Calculated properties

[LAK on r2SCAN geometries] non-crystalline InGaZnO4 formed by cooling at 3 kelvin per picosecond, O atom (neighbours Zn at 2.04 Å (which has 4 O), Zn at 2.07 Å (5 O), In at 2.13 Å (5 O), In at 2.13 Å (6 O); 2.55 Å from the defect) at interstitial H (charge 0; as H on metal; nearest metals Zn at 1.7 Å, In at 2.4 Å, Ga at 2.5 Å, Ga at 2.6 Å and In at 3.0 Å) (remark: a learned potential made the glass; this form is never the stable one in HSE06): net s spin on the atom (in its PAW sphere) = 0.002 electrons, net p spin on the atom (in its PAW sphere) = 0.047 electrons